With PBEsol on HSE06 geometries, we obtain for C on O's site next to Sc on Hf's site in HfZrO4 in Pc (polar orthorhombic phase, Hf and Zr in alternate (001) planes, charge +2, spin 1/2, on the O site with 1 Hf and 2 Zr at a mean 2.11 Å, about C1 symmetry, nucleus: Sc with 6 O at 2.04 to 2.17 Å and 1 C at 2.26 Å, part of the defect, 2.26 Å from the atom with the most spin) (remark: not checked against measurements) a ⁴⁵Sc quadrupolar coupling constant C_Q of 20.2 MHz.
With HSE, we obtain for scandium incorporated on the silicon sublattice complexed with aluminum incorporated on the silicon sublattice in 4H-silicon carbide (4H polytype, charge -1, spin 1/2, on the hexagonal site of Si and the quasi-cubic site of Si, about Cs symmetry, nucleus: Sc with 4 C at 2.09 to 2.17 Å, part of the defect, 2.14 Å from the atom with the most spin) (remark: not checked against measurements; the sign means little, as η is near 1) a ⁴⁵Sc quadrupolar coupling constant C_Q of 13.6 MHz and an asymmetry parameter of the electric-field-gradient (EFG) tensor of 0.98.
With r2SCAN on HSE06 geometries, we obtain for an oxygen vacancy complexed with scandium incorporated on the magnesium sublattice in MgO (magnesium oxide) in No. 225 (charge 0, spin 1/2, about C2v symmetry, nucleus: Sc with 5 O at 2.13 to 2.25 Å, part of the defect and with the most spin) (remark: not checked against measurements) a ⁴⁵Sc quadrupolar coupling constant C_Q of 6.16 MHz.
With DD-PBE0 on HSE06 geometries, we obtain for tin incorporated on the hafnium sublattice complexed with scandium incorporated on the hafnium sublattice in baddeleyite-type hafnium oxide (charge 0, spin 1/2, about C1 symmetry, nucleus: Sc with 7 O at 2.05 to 2.34 Å, part of the defect, 2.19 Å from the atom with the most spin) (remark: not checked against measurements) a ⁴⁵Sc quadrupolar coupling constant C_Q of -16.7 MHz.